Calculated properties

## Sc4Pd3Zn (P4/mmm), neutral Pd vacancy (next to 5 Pd, 8 Sc and 1 Zn), 32-atom cell, from the pure elements
SG4 results
formation enthalpy: 2.4 eV

## trigonal AlAsIn₃Sb₃ (P3m1), neutral indium-on-antimony antisite (site 3 of 3), 32-atom cell, from the pure elements
MACE-MPA-0 (machine-learned potential) results
formation enthalpy: 1.1 eV

## monoclinic MoPdSe₆Zr (Cm), neutral selenium monovacancy (site 5 of 6), 27-atom cell, from the pure elements
PET-MAD-S 1.6 (machine-learned potential) results
remark: doubtful: it includes the strain energy of another functional's geometry
formation enthalpy: 1.6 eV

## tetragonal Al₄Ba₂Ga₃Ge (P4̄m2), neutral interstitial gallium, 40-atom cell, from the pure elements
BEEF-vdW results
remark: doubtful: it includes the strain energy of another functional's geometry
formation enthalpy: 2.4 eV